First-principles data

SF4 on the Si(100)-(2×1):H surface, one H on every dimer atom, coverage 0.85 per nm², intact; r²SCAN+rVV10 (remark: not checked against measurements; at best metastable, as a reacted form is lower in r2SCAN+rVV10); adsorption energy, defined as E(adsorbate/surface) − E(surface) − E(free adsorbate): -0.29 eV
AlN (space group #186), ordered substitutional alloy with B occupying 1/8 of the Al sites, wurtzite structure, neutral Al7BN8 cell of symmetry P3m1, in tension along [0001], other stresses relaxed; PBEsol (remark: past the peak, where the crystal may have given way); σ_true (tension, ε = 10.3%): 23.4 GPa
orthorhombic Hf0.5Zr0.5O2 between TiN(111) electrodes with 5.6 more O per nm², Hf atom (bonded to 5 O at 2.09 to 2.20 Å and 1 B at 2.36 Å; bonded to the added B; 2.7 Å into the orthorhombic Hf0.5Zr0.5O2 from the electrode's outer plane that the polarization points towards) at interstitial B (1.6 Å into the orthorhombic Hf0.5Zr0.5O2 from the electrode's outer plane that the polarization points towards) in a stack; r²SCAN ΔSCF (remark: atoms' shifts narrowly missed their lab check; one small model of the interface; the oxide has a head-to-head domain wall; includes a wider rearrangement of the stack; atoms move off their sites; a final state screened by an electron from the metal, up to 1 eV under the poorly screened one; the oxide's binding energies are probably too high); Hf 4f chemical shift with respect to HfF4 vapour (solid's binding energy from the Fermi level, vapour's from the vacuum level): -9.20 eV
fourth transition state in the aqueous cleavage of the Si-N bond of SiF3-N(SiH3)2 (a cluster model of silicon nitride) by HF with HCl, 3 further explicit waters, etchant at 1 mol/L, its parts already together, associative path; at this point: Si-N breaks; B3LYP-D4/C-PCM; silicon–nitrogen separation along the bond to the leaving group: 3.467 Å; magnitude of the imaginary wavenumber: 45 cm⁻¹
SrSnO3 with the perovskite structure, (001) film at 0% biaxial strain, space group Pnma; r²SCAN+rVV10 (remark: not checked against measurements); fractional contribution of oxygen to the valence band edge: 0.95; normalized projection of the CBM onto O atoms: 0.49; normalized projection of the CBM onto Sn atoms: 0.46
H loss from adsorbed cyclopentadienyl to give cyclo[CCHCHCHCH]* and H* on Mo(321); harmonic transition-state theory on optB88-vdW//rev-vdW-DF2 (remark: the same calculation in rev-vdW-DF2 missed its lab check on barriers); decadic logarithm of the forward rate coefficient in s⁻¹ at 200 °C: 6.7; decadic logarithm of the forward rate coefficient in s⁻¹ at 300 °C: 7.7; decadic logarithm of the forward rate coefficient in s⁻¹ at 400 °C: 8.5; log10 of the reverse rate constant in s⁻¹ at 300 °C, per site at unit coverages: 4.7
cubic NiAl (space group #221), nitrogen-oxygen complex with each atom occupying its own nickel vacancy in an off-centre position, CsCl type structure, 108-site supercell, 2.72 Å apart, on lattice sites 2.86 Å apart, sharing no host neighbours, N beside 1 Ni and 4 Al, O beside 4 Al; PBEsol on rescaled r²SCAN geometries (remark: not checked against measurements; may include binding to the vacancies beside the guests; the interaction reaches far, so further shells and periodic images may matter); binding energy Eb (positive values indicate an attractive interaction): 1.249 eV
aqueous cleavage of the Hf-O bond of Hf(OH)3-OTi(OH)3 (a cluster model of doped or mixed HfO2) by HF, 3 further explicit waters, etchant at 1 mol/L, a path on which the metal first binds the new group; ωB97M-V/SMD//B3LYP-D4 (remark: this method missed its lab check; includes the metal's uptake of water; the metal may hold too few waters; forms with a further bridge, which can be much lower, were left out); product complex (PC) electronic energy relative to infinitely separated reactants: -143.2 kJ/mol
the gas-phase dissociative electron attachment e⁻ + Sb(OMe)3 → Sb(OMe)2 + OCH3⁻; CCSD(T)//ωB97X-D3(BJ) (remark: not checked against measurements); thermochemical threshold Eth(0 K): 1.82 eV
alpha-GeSe, Cl_Se, with the pure elements as reservoirs; rev-vdW-DF2 with HSE06 band edges (remark: not checked against measurements); E_form (EF at midgap): -0.34 eV; defect charge state q (EF at midgap): 1 e
cubic GaP, V_Ga, charge -2, spin 1/2, about C3v symmetry, nucleus: Ga with 4 P at 2.36 to 2.37 Å, 5.93 Å from the atom with the most spin, mean of 3 alike; PBEsol on HSE06 geometries (remark: the isotropic part lacks core polarization); isotropic hyperfine parameter a(⁶⁹Ga): 7.90 MHz; axial hyperfine coupling constant b of ⁶⁹Ga (with A∥ = a + 2b): 2.18 MHz
NHNH on the (10-15) surface of ruthenium; rev-vdW-DF2; zero-point energy change on adsorption (ΔZPE): 0.09 eV; net QTAIM charge on the adsorbate: -0.60 e; adsorbate-induced work function change, one adsorbate per 1.35 nm²: -0.33 eV; highest harmonic wavenumber of the adsorbate: 3328 cm⁻¹
amorphous mixed oxide of indium, gallium and zinc in the atomic proportions 2:1:1, In atom (bonded to 5 O at 2.07 to 2.22 Å), defect-free, quenched sample 1; r²SCAN with semicore states (remark: such values missed their lab check, which had only other elements; a learned potential made the glass); QCC C_Q for In-115: -145 MHz
aqueous cleavage of the Si-Cl bond of Si(OSiH3)2(OH)-Cl (a cluster model of SiO2 with leftover Cl) by F⁻, 3 further explicit waters, etchant at 1 mol/L, associative path; PBE0-D3(BJ)/SMD//B3LYP-D4 (remark: this method missed its lab check); activation free energy at 25 °C (largest rise from the reactants or any earlier minimum): 33.8 kJ/mol; log10 of the per-bond transition state theory rate in s⁻¹ at 25 °C in 1 M etchant: 6.9
Si-terminated tetragonal MoSi2(112) surface with one Si atom at 2.5 Å depth replaced by Ni; RPBE on rescaled rev-vdW-DF2 geometries (remark: the same calculation in rev-vdW-DF2 missed its lab check on pure metals); ΔE_subst with ferromagnetic Ni(s) as source and Si(s) as sink: 1.15 eV; energy change on moving the impurity to this site from an equivalent site 4.4 Å below the surface: -0.56 eV
the reaction Ta((CH3)3CNH)(NH)* → Ta((CH3)3CNH)N* + H* on N-terminated ε-TaN(10-11); harmonic transition-state theory on rev-vdW-DF2 (remark: this method missed its lab check on barriers); decadic logarithm of the forward rate coefficient in s⁻¹ at 200 °C: 6.6; decadic logarithm of the forward rate coefficient in s⁻¹ at 300 °C: 7.8; decadic logarithm of the forward rate coefficient in s⁻¹ at 400 °C: 8.6; log10 of the reverse rate constant in s⁻¹ at 300 °C, per site at unit coverages: 0.6
CpH adsorbed on Ru/Si-terminated CsCl-type RuSi(110); rev-vdW-DF2; zero-point energy change on adsorption (ΔZPE): 0.05 eV; net QTAIM charge on the adsorbate: -0.23 e; adsorbate-induced work function change, one adsorbate per 0.97 nm²: -0.89 eV; highest harmonic wavenumber of the adsorbate: 3101 cm⁻¹
4H-SiC (space group P63mc), Zr on Si's site, 4H polytype, quasi-cubic (k) Si site, neutral, 1e20 defects/cm³, averaged over directions; HSE06 (partly with r²SCAN force constants) + T-matrix and Boltzmann transport (remark: the same calculation in r2SCAN missed its lab check; from a small supercell, whose images affect the defect strongly); loss of lattice thermal conductivity (LTC) at 300 K: 63 %; added lattice thermal resistivity Δ(1/κL) at 300 K: 3.7 m K/kW
Al2O3/InP(001) stack (In-terminated substrate), O atom (bonded to 1 Al at 1.77 Å and 2 In at 2.07 to 2.10 Å; 0.3 Å into the InP from the interface) in a stack; HSE06 (remark: one small model of the interface); q_IAO(O) in the ground state: -0.90 e
gaseous Sn(C9H15N2Si)Cl3 (C9H15N2Si has SMILES Cc1cccc([N-][Si](C)(C)C)n1), from the crystal with space group P-1, 4 formula units per primitive cell; rev-vdW-DF2; dipole moment: 6.42 D; average length of the Sn–Cl bonds: 2.362 Å; average length of the Sn–N bonds: 2.199 Å
aqueous cleavage of the Si-Si bond of Si(OSiH3)(SiH3)(OH)-SiH3 (a cluster model of silicon with oxygen) by HF, 3 further explicit waters, etchant at 1 mol/L, associative path; ωB97M-V/SMD//B3LYP-D4 (remark: this method missed its lab check); in vacuo electronic energy contribution to the free energy of activation at 25 °C: 89.8 kJ/mol; solvation contribution to the Gibbs free energy of activation (implicit solvent, 25 °C): -76.3 kJ/mol; zero-point energy contribution to the Gibbs free energy of activation at 25 °C: 6.1 kJ/mol; thermal enthalpy term in the activation free energy at 25 °C: -1.9 kJ/mol; activation entropy term −TΔS‡ at 25 °C: 55.0 kJ/mol
SF4 adsorbed on hydroxylated α-Al2O3(0001) with 15.3 × 10¹⁴ bridging OH per cm², coverage 0.73 per nm², intact; r²SCAN+rVV10; slab deformation energy: 0.13 eV; E_def(adsorbate): 0.13 eV; interaction energy of adsorbate and substrate frozen in their adsorbed geometries: -1.06 eV; nonlocal dispersion contribution to the adsorption energy: -0.26 eV; ΔE_ZPE on adsorption: 0.02 eV; highest harmonic vibrational frequency of the adsorbate: 821 cm⁻¹
interstitial H near the Al2O3/Al0.25Ga0.75N(0001) interface, 4.6 Å into the Al0.25Ga0.75N from interface 1, the Ga face, (0001), of Al0.25Ga0.75N against Al2O3, bonded to 1 N at charge +1, bonded to 1 Al + 2 Ga at charge -1; TASK (remark: one site in one model; a metastable level in HSE06; the H stays a proton, with its electrons on the stack's own atoms; the same calculation in HSE06 missed its lab check); +1/0 trap level above the Al0.25Ga0.75N valence band edge: 3.57 eV
orthorhombic LuSi (space group #63), jump of one matrix silicon atom into an adjacent vacant silicon site, 2.47 Å jump with fractional vector 0, 0.16, -0.5; PBEsol (remark: not checked against measurements); migration barrier: 0.72 eV